Computed values

Formula; Symmetry; Case; observed; Functional; Remark; Computed bandgap energy [eV]
AgHgS; #46; -; -; PBEsol+D3(BJ); -; 1.0
ZnNiO2; #160; parallel spins; -; rev-vdW-DF2+U; -; 0.0
Ca2Pt2GaSn3; #8; external pressure of 0.5 GPa; -; HSE06; -; 0.0
V5Ir; #65; external pressure of 8 GPa; -; BEEF-vdW; -; 0.0
MgS (magnesium sulfide); #156; -; -; GW (G0W0@PBE); -; 4.9
Zr3TiSe8; Cmmm; +1.5% uniaxial strain along [010]; -; sX-LDA; -; 0.2
Hf3Zr3PdSb2; P-62m; +4.5% biaxial strain in the (0001) plane; -; HSE06; -; 0.0
Ti3Fe4Ga; #123; -; -; TM; -; 0.0
TeSe3O8; #6; under uniaxial strain of -1% in the [010] direction; -; LDA; -; 3.4
Ag4Hg2Sn2SeS3Te4; Cm; -; -; HSE06; -; 0.3
C2HCl5; Pnma; +2.4% uniaxial strain along [001]; -; r2SCAN+D4; -; 4.9
C4H12F4O2Te2Sn2; #2; -; -; DD-r2SCANH; -; 5.8
LiNbRuSi; #216; -; -; r2SCAN0; -; 1.6
C6H8N10O10; #2; +1% isotropic strain within the (001) plane; -; DD-PBE0; -; 5.1
Ga3Al2As5; #119; under uniaxial strain of +3% in the [100] direction; Al0.40Ga0.60As (alloy, F-43m): band gap 1.92 eV (film, 296 K, band-edge photoluminescence peak energy, composition by AES); AM05; -; 0.7
Ca3Re2O7; I4/mmm; -; -; OFR2; -; 0.0
Nb2TiGeC4; P3m1; -; -; HSEsol+SOC; -; 0.0
GaIn5P3Sb3; Pmm2; -; -; SCAN0; doubtful: the step to a band edge, which was taken from another method's bands, may not hold here; 0.6
Ba3BiAs4; #71; under uniaxial strain of +2.25% in the [001] direction; -; HISS; -; 0.0
Sr3Ga2As4; C2/m; +1% uniaxial strain along [010], other dimensions held; -; r²SCAN; -; 0.0
In2BiTe; #123; fixed In2BiSe cell; -; HISS; -; 0.0
Sn7S5SeTe; #160; fixed Pb7S5SeTe cell; -; PBEsol; -; 0.4
Au3I2ClBr6; #12; -; -; revTPSS; -; 0.0
Sc5RhAu4; P4/mmm; on the lattice of Sc5RhPd4; -; OFR2; -; 0.0